transition-state theory on RPBE with r2SCAN+rVV10's prefactor gives a lone Sn adatom on stepped Cu(111) at the B step (triangular microfacet) (remark: the same calculation in r2SCAN+rVV10 missed its lab check on barriers) a jump rate per path over the step edge to the lower terrace at 25 °C of 5200 s⁻¹, a jump rate per path over the step edge to the lower terrace at 100 °C of 240000 s⁻¹, a jump rate per path over the step edge to the lower terrace at 250 °C of 2e+07 s⁻¹ and a jump rate per path over the step edge to the lower terrace at 400 °C of 2.2e+08 s⁻¹.
B3LYP-D4/C-PCM gives the third intermediate of the wet etch of Sc2O3 by aqueous HF2⁻, for cleavage of the Sc-O bond of the cluster ScCl2(H2O)-OSc(OH)2(H2O) (3 further explicit waters, etchant at 1 mol/L, a path on which the metal first binds the new group; at this point: with the bond whole and a new group other than water on the metal) a Sc–O distance to the leaving group of 2.350 Å.
DFT-PBEsol predicts that a single Co adatom on Pt(111) under 3% of biaxial tension (remark: not checked against measurements) has a hopping barrier along the easiest diffusion direction of 0.349 eV.
HSE06+rVV10 on r2SCAN+rVV10 geometries gives one Pb atom on a free-standing 1H-MoSe2 monolayer with a top-bottom Se vacancy pair at the closest possible separation (adsorption configuration, supercell of 79 atoms excluding the adatom) a highest occupied level relative to vacuum on the atom side of -5.22 eV and a LUMO level, with the atom-side vacuum level as zero of -4.19 eV.
PBEsol ΔSCF on r2SCAN geometries predicts that an O atom (bonded to 2 Hf at 2.01 to 2.63 Å, 1 Zr at 2.13 Å and 1 La at 2.26 Å; bonded to the added La; 4.0 Å into the orthorhombic Hf0.5Zr0.5O2 from the electrode's outer plane that the polarization points away from) at La on Zr's site (2.9 Å into the orthorhombic Hf0.5Zr0.5O2 from the electrode's outer plane that the polarization points away from) in a stack of TiN(111)/o-Hf0.5Zr0.5O2/TiN(111) heterostructure with extra O at an areal density of 5.6 nm⁻² (remark: atoms' shifts narrowly missed their lab check; one small model of the interface; the oxide has a head-to-head domain wall) has a XPS binding-energy shift of O 1s from the same atom's defect-free value of -0.29 eV, a contribution of initial-state effects to the oxygen 1s XPS shift compared with the same atom without the defect of -0.34 eV and a final-state contribution to the O 1s core-level shift relative to the same atom without the defect of 0.05 eV.
CCSD(T)//ωB97X-D3(BJ) gives the homogeneous gas-phase protolytic reaction between TaCl5 and HBr producing TaBrCl4 and HCl (remark: the same calculation in ωB97M-V missed its lab check on activation energies; its basis overbinds saddles with such heavy atoms, so the barrier is probably too low) an activation enthalpy at 298 K relative to the separated reactants on the singlet surface of 13.2 kJ/mol.
r2SCAN ΔSCF on r2SCAN+rVV10 geometries gives a Ta atom (in C6H19N3OTa; bonded to 3 N and O, and to 2 O of the surface) of the adsorbed product of the step O-Ta(NMe2)4* + H2O → O-Ta(NMe2)3(OH)* + HNMe2 (earlier: Ta(NMe2)5 binds at O-H and loses NMe2 as HNMe2) on a-Ta2O5 functionalized with OH at 4.7 groups/nm² (surface concentration Γ = 0.79 nm⁻²) (remark: its lab check passed, but had no case like this; one small patch, and a learned potential made the glass; the surface is metastable, as it has a lower form; its calibration, in a metal, may not carry over; the product may have lower forms; less sure for a transition metal in a compound) a binding energy Eb of the tantalum 4f7/2 level with respect to the vacuum level of the surface without adsorbates (calibrated to one measured line) of 29.82 eV.
DD-PBE0 on HSE06 geometries gives a nearest-neighbor C_O–Ta_Hf pair in monoclinic HfO2 (charge -2, spin 1/2, on the O site with 4 Hf at a mean 2.20 Å, about C1 symmetry, nucleus: Ta with 1 C at 2.03 Å and 6 O at 2.08 to 2.28 Å, part of the defect and with the most spin) (remark: transition-metal guests' couplings missed their lab check; the orbital term is left out, and may be large; the isotropic part lacks core polarization) a ¹⁸¹Ta anisotropic hyperfine parameter b (A∥ = a + 2b) of -59.8 MHz.